Calculated properties

InAl<sub>3</sub>N<sub>2</sub>Sb<sub>2</sub> (Cmm2, No. 35) / HSEsol / calculated band gap: 0.00 eV
Mg4SeSTe2 (C2) / GW (G0W0@HSE06) / calculated band gap: 4.01 eV
GeC (R3m) / GGA-PBEsol / calculated band gap: 1.95 eV
Ir<sub>2</sub>NiCuAl<sub>6</sub> (Amm2, No. 38), under an applied pressure of 5 GPa / GGA-PBEsol / calculated band gap: 0.00 eV